First-principles data

[PBE with spin-orbit coupling, self-consistent] Bi1 Co2 Te1 (P-6m2): magnetic anisotropy energy density K (self-consistent GGA-PBE) = 5.42 MJ/m³, E_MCA per magnetic atom (self-consistent GGA-PBE) = 1.310 meV